DFT results

## amorphous La2O3 film on amorphous HfO2, O atom (bonded to 4 Hf at 2.14 to 2.33 Å; 3.1 Å into the amorphous HfO2 from the interface) in a stack
HSE06 results
remark: one small model of the interface
intrinsic-atomic-orbital (IAO) charge of O (ground state): -0.80 e

## a-SiO2/(-201) β-Ga2O3 heterostructure, O atom (bonded to 1 Si at 1.64 Å and 2 Ga at 2.04 to 2.08 Å; 1.3 Å into the β-Ga2O3 from the interface) in a stack
HSE06 results
remark: one small model of the interface
intrinsic-atomic-orbital (IAO) charge of O (ground state): -0.81 e

## Al2O3-covered Ge(001), O atom (bonded to 3 Al at 1.76 to 1.89 Å; 4.9 Å into the amorphous Al2O3 from the interface) in a stack
HSE06 results
remark: one small model of the interface
intrinsic-atomic-orbital (IAO) charge of O (ground state): -0.90 e

## HfO2-covered Si(001), O atom (bonded to 3 Hf at 2.03 to 2.16 Å; 7.2 Å into the amorphous HfO2 from the interface) in a stack
HSE06 results
remark: one small model of the interface
intrinsic-atomic-orbital (IAO) charge of O (ground state): -0.75 e

## amorphous SiO2 on amorphous InGaZnO4 (model 2), O atom (bonded to 2 Si at 1.60 to 1.62 Å with an angle of 159°; 2.1 Å from the defect's centre; 2.5 Å into the amorphous SiO2 from the interface) at an O vacancy (charge 0; 0.4 Å into the amorphous SiO2 from the interface) in a stack
HSE06 results
remark: one small model of the interface; includes a wider rearrangement of the stack
intrinsic-atomic-orbital (IAO) charge of O (ground state): -0.91 e

## Si(001)/SiO2/Hf0.5Zr0.5O2 stack, O atom (bonded to 1 Si at 1.60 Å and 1 Hf at 1.99 Å with an angle of 131°; 1.7 Å into the amorphous SiO2 from the SiO2/Hf0.5Zr0.5O2 interface nearest the channel's lower face) in a stack
HSE06 results
remark: one small model of the interface
intrinsic-atomic-orbital (IAO) charge of O (ground state): -0.85 e

## SiO2 on Si(001) (model 2), O atom (bonded to 2 Si at 1.61 to 1.72 Å with an angle of 146°; 3.3 Å from the defect's centre; 0.8 Å into the Si from the interface) at interstitial H (charge -1; 3.1 Å into the Si from the interface) in a stack
HSE06 results
remark: one small model of the interface
intrinsic-atomic-orbital (IAO) charge of O (ground state): -0.94 e

## amorphous HfO2 film on amorphous In3GaZn2O8, O atom (bonded to 1 H at 0.96 Å, 1 Zn at 2.14 Å and 2 Hf at 2.15 to 2.76 Å; bonded to the added H; 1.0 Å into the amorphous HfO2 from the interface) at interstitial H (charge +1; 0.2 Å into the amorphous HfO2 from the interface) in a stack
HSE06 results
remark: one small model of the interface
intrinsic-atomic-orbital (IAO) charge of O (ground state): -0.88 e